DFT results

RbMgHF₂ (P4/mmm) by HSE06 => theoretical band gap 6.9 eV
Co2NiPt8 (C2/m) by HSE06 => theoretical band gap 0.0 eV
ferric potassium sulfate (C2/m) by GW (G0W0@r2SCAN) => theoretical band gap 4.3 eV
RbCaCeBr6 (P-31c) by HSE06 => theoretical band gap 4.8 eV
struvite-type KMgAsO₄·6H₂O by HSE06 => theoretical band gap 6.0 eV
Ca₂LaHfAs₄ (P2/m) by r2SCAN+rVV10 => theoretical band gap 0.0 eV
Na₃Sc₂SbS₆ (C2/m) by HSE06 => theoretical band gap 2.6 eV
Ti₂Te₃S (Pm) by HSE06 => theoretical band gap 0.0 eV
NaPrCr₂O₈ (I-4m2) by r2SCAN (remark: 4f levels left out) => theoretical band gap 2.5 eV
La₅ScSe₆ (C2/m) by HSE06 => theoretical band gap 0.0 eV
YMgNi₄Sn₂ (R-3m) by r2SCAN => theoretical band gap 0.0 eV
InTi₅Se₈ (C2/m) by r2SCAN => theoretical band gap 0.0 eV
HfFe₂P₂ (P2₁/m) by r2SCAN => theoretical band gap 0.0 eV
La₅Ga₄SnSb₁₀ (P1) by r2SCAN+rVV10 => theoretical band gap 0.0 eV
Rb₂Y₂TeS₃ (P3m1) by HSE06 => theoretical band gap 1.7 eV
Mn₂Ti₂O₅Br₂ (I4/mmm) by HSE06 => theoretical band gap 3.0 eV